Hg6STe5 (P3m1) was studied in SCAN+rVV10, where its formation energy from the elements equals -0.1 eV atom⁻¹.
HfTaS3Te (P3m1) was studied in r2SCAN+rVV10, where its formation energy from the elements equals -1.3 eV atom⁻¹.
Within DFT (PBEsol), FeCo7 (Fmmm) is found to have a formation energy from the elements of 0.0 eV atom⁻¹.
Within r2SCAN meta-GGA, Zr2GeSiO8 (I-4) is found to have a formation energy from the elements of -3.1 eV atom⁻¹.
Within DFT (PBEsol), Ni2Te3 (R-3) is found to have a formation energy from the elements of -0.3 eV atom⁻¹.
Sc4ZrAg5 (P4/mmm) was studied in PET-OMat-S (machine-learned potential), where its formation energy from the elements equals -0.2 eV atom⁻¹.
Within HSE06+D3(BJ), TaPt2S2Se4 (P3m1) (remark: doubtful: it includes the strain energy of another functional's geometry) is found to have a formation energy from the elements of -0.6 eV atom⁻¹.
LuGaO3 (C2/m) was studied in WC (remark: doubtful: it includes the strain energy of another functional's geometry), where its formation energy from the elements equals -2.7 eV atom⁻¹.
Sc3As2Se (C2/c) was studied in MACE-MPA-0 (machine-learned potential), where its formation energy from the elements equals -1.5 eV atom⁻¹.
GaInS2 (R-3m) was studied in DFT (PBEsol), where its formation energy from the elements equals -0.4 eV atom⁻¹.
Within r2SCAN meta-GGA, In3Ga2As2Sb3 (C2) is found to have a formation energy from the elements of -0.3 eV atom⁻¹.
CaNb2In4 (I4/mmm) was studied in HSE06 hybrid DFT, where its formation energy from the elements equals -0.2 eV atom⁻¹.
Sn4Zn4Se7Te (P3m1) was studied in AM05 (remark: doubtful: it includes the strain energy of another functional's geometry), where its formation energy from the elements equals -0.4 eV atom⁻¹.
Fe5GaAl2 (P4/mmm) was studied in TM (remark: doubtful: it includes the strain energy of another functional's geometry), where its formation energy from the elements equals -0.2 eV atom⁻¹.
Within HSE06 hybrid DFT, Hf3Nb3N4O6 (Amm2) (remark: doubtful: it includes the strain energy of another functional's geometry) is found to have a formation energy from the elements of -2.3 eV atom⁻¹.
Within r2SCAN meta-GGA, Hf2Mo3N4 (P-3m1) is found to have a formation energy from the elements of -1.0 eV atom⁻¹.
A15 V3Sn (Pm-3n) was studied in WC (remark: doubtful: it includes the strain energy of another functional's geometry), where its formation energy from the elements equals -0.1 eV atom⁻¹. When V3Sn (Pm-3n) is measured, the formation enthalpy is -66.9 kJ/mol (cubic, 298 K).
Within PET-MAD-S 1.6 (machine-learned potential), Y4H11F (Cm) is found to have a formation energy from the elements of -1.0 eV atom⁻¹.
Within TM, Ba2CuO2F2 (I4/mmm) (remark: doubtful: it includes the strain energy of another functional's geometry) is found to have a formation energy from the elements of -2.7 eV atom⁻¹.
Within HSE06 hybrid DFT, PdRh3Ni4As2P2 (P1) (remark: doubtful: it includes the strain energy of another functional's geometry) is found to have a formation energy from the elements of -0.7 eV atom⁻¹.
CoCu7 (P-6m2) was studied in PET-OMat-S (machine-learned potential), where its formation energy from the elements equals 0.3 eV atom⁻¹.
Within SevenNet-0 (machine-learned potential), UCuP2 (P4/nmm) is found to have a formation energy from the elements of -0.7 eV atom⁻¹.
Ti2PtS6 (P-3m1) was studied in DFT-LDA (remark: doubtful: it includes the strain energy of another functional's geometry), where its formation energy from the elements equals -1.1 eV atom⁻¹.
Within r2SCAN meta-GGA, Ca8Pd5AuZn2 (Fmm2) (ordering with Fmm2 symmetry, 17% of pairs unlike) is found to have a formation energy from the elements of -0.6 eV atom⁻¹.